Computed values

When P_O (site 1 of 3) in Ag2BiO3 in Pnn2, orthorhombic (1/12 substitution) is calculated with MACE-MPA-0 (machine-learned potential), the substitution energy E_sub is 2.02 eV.
When As_Si in Sc2SiTe in R-3m, rhombohedral (1/7 substitution) is calculated with HSE, the substitution energy E_sub is -2.03 eV.
We ran OFR2 on Ir_W in WAlO4 in C2/m, monoclinic (1/6 substitution) (remark: doubtful: it includes the strain energy of another functional's geometry) and found that its substitution energy E_sub is 4.42 eV.
We ran HSE on Au_Sn in SnZnCrSe4 in Imma, orthorhombic (1/4 substitution) and found that its substitution energy E_sub is 0.91 eV.